DFT results

aminated monoclinic HfO2(001), with 3.8 bridging NH2 and 3.8 bridging OH per nm², band of the umbrella of CH3 bonded to Si (3 modes per cell) at the reacting site after the step N-H* + SiMe3(NMe2) → N-SiMe3* + HNMe2, 1.1 nm² cell by rev-vdW-DF2 (remark: not checked against measurements; the product may have lower forms) => IIR per cell (E ⊥ surface) 11 km/mol
α-cristobalite SiO2(101) surface with 4.9 single silanol groups per nm², band of the Zn-C stretch of CH2 bonded to C and Zn (mixed with the bend of OH bonded to Hf and Si; one mode per cell) at the reacting site after the step Hf-O-H* + ZnEt2 → Hf-O-ZnEt* + C2H6 (earlier: HfCl4 binds at O-H and loses Cl as HCl, then H2O replaces the grafted group's Cl with OH, releasing HCl (three times)), 1.6 nm² supercell by r2SCAN+rVV10 (remark: not checked against measurements; the product may have lower forms; less sure, as it couples to atoms that were held) => IIR per cell (E ⊥ surface) 18 km/mol
NH2/H-terminated Si(100)-(2×1) (one of each per dimer, all NH2 on the same side of the dimer row), band of the bend of SiH bonded to three Si (2 modes per cell) at the reacting site after the step N-H* + Hf(NEtMe)4 → N-Hf(NEtMe)3* + HNEtMe, 1.2 nm² supercell by rev-vdW-DF2 (remark: not checked against measurements; the product may have lower forms) => IIR per cell (E ⊥ surface) 0.8 km/mol
a-InGaZnO4 with 6.9 surface OH sites per nm², band of the O-H stretch of hydrogen-bonded OH bonded to Al and In (one mode per cell) at the reacting site after the step O-AlCl2* + H2O → O-AlCl(OH)* + HCl (earlier: AlCl3 monomer binds at O-H and loses Cl as HCl), 1.2 nm² supercell by r2SCAN+rVV10 (remark: not checked against measurements; one small patch, and a learned potential made the glass; noisy force constants; the product may have lower forms) => IIR per cell (E ⊥ surface) 110 km/mol
clean Ir(111), band of the antisymmetric deformation of CH3 bonded to N (mixed with the umbrella of CH3 bonded to N; the lower in wavenumber of 2 such; one mode per cell) at the reacting site after the step Hf(NMe2)4 → Hf(NMe2)3* + NMe2*, 1.0 nm² supercell by PBEsol (remark: not checked against measurements; the product may have lower forms) => IIR per cell (E ⊥ surface) 0.0 km/mol
β-Si3N4(0001) with 6.0 NH2 and 6.0 NH per nm², band of the symmetric N-H stretch of weakly hydrogen-bonded NH2 bonded to Hf and Si (the lower in wavenumber of 2 such; one mode per cell) at the reacting site before the step N-HfCl(NH2)2* + NH3 → N-Hf(NH2)3* + HCl (earlier: HfCl4 binds at N-H and loses Cl as HCl, then NH3 replaces the grafted group's Cl with NH2, releasing HCl (twice)), 1.5 nm² cell by rev-vdW-DF2 (remark: not checked against measurements) => IIR per cell (E ⊥ surface) 24 km/mol
bare Co(0001), band of the symmetric Co-N stretch of NH bonded to C and two Co (mixed with the motion of the slab's own bonds; one mode per cell) at the reacting site after the step aniline → NHPh* + H* (aniline dissociates at a bond to H), 0.8 nm² cell by r2SCAN+rVV10 (remark: not checked against measurements; the product may have lower forms) => IIR per cell (E ⊥ surface) 0.9 km/mol
clean Ru(0001), band of the skeletal bend at C bonded to O, two Ru and W (mixed with the W-C stretch of C bonded to O and W; the 2nd highest in wavenumber of 3 such; one mode per cell) at the reacting site after the step W(CO)6 → W(CO)5* + CO*, 1.0 nm² supercell by rev-vdW-DF2 (remark: not checked against measurements; the product may have lower forms) => IIR per cell (E ⊥ surface) 0.4 km/mol
hydroxyl-terminated α-Al2O3(0001) (15.3 μ-OH/nm²), band of the skeletal bend at CH bonded to two C and Ru (2 modes per cell) at the reacting site after the step Ru(chd)(CO)3 → Ru(chd)(CO)2* + CO (chd = 1,3-cyclohexadiene), 1.4 nm² supercell by r2SCAN+rVV10 (remark: not checked against measurements; the product may have lower forms) => IIR per cell (E ⊥ surface) 12 km/mol
Ge(100)-(2×1), with one OH and one H on each dimer, and every OH on the same side of the row, band of the Ge-O stretch of OH bonded to Ge (3 modes per cell) at the reacting site before the step O-H* + MoO2Cl2 → O-MoO2Cl* + HCl, 1.3 nm² cell by rev-vdW-DF2 (remark: not checked against measurements) => IIR per cell (E ⊥ surface) 68 km/mol
a-Ta2O5 with 4.7 surface OH sites per nm², band of the Ta-O stretch of OH bonded to Ta (the lower in wavenumber of 2 such; one mode per cell), 1.3 nm² supercell by r2SCAN+rVV10 (remark: not checked against measurements; one small patch, and a learned potential made the glass; less sure, as it couples to atoms that were held) => IIR per cell (E ⊥ surface) 30 km/mol
O/Mo(110) (2×1), 0.5 ML in threefold hollow sites, band of the bend of OH bonded to three Mo (mixed with the Mo-O stretch of OH bonded to three Mo; the lower in wavenumber of 2 such; one mode per cell) at the reacting site after the step H2O → OH* + H* (H2O dissociates at a bond to H), 1.1 nm² supercell by rev-vdW-DF2 (remark: not checked against measurements; the product may have lower forms) => IIR per cell (E ⊥ surface) 4.9 km/mol